tetragonal Li<sub>4</sub>TeO<sub>5</sub> [I4/m] by HSE => calculated smallest direct gap 4.91 eV
Ga2O3 [C2/m], (10-1) surface by r²SCAN => E<sub>vac</sub> − E<sub>VBM</sub> 6.42 eV